crystal; system; functional; result
ZB gallium monoarsenide; interstitial tungsten atom (W_i), charge +1, spin 1/2, about C3v symmetry; HSE; "total spin-up minus spin-down population of the As atoms 0.21 electrons; total spin-up minus spin-down population of the Ga atoms 0.06 electrons; total spin-up minus spin-down population of the W atoms 0.73 electrons"
wurtzite gallium mononitride; zinc incorporated on the gallium sublattice next to arsenic incorporated on the nitrogen sublattice (Zn_Ga–As_N), charge 0, spin 1/2, about Cs symmetry; DD-PBE0 on HSE06 geometries; "total spin-up minus spin-down population of the As atoms 0.46 electrons; total spin-up minus spin-down population of the Ga atoms 0.06 electrons; total spin-up minus spin-down population of the N atoms 0.39 electrons; total spin-up minus spin-down population of the Zn atoms 0.10 electrons"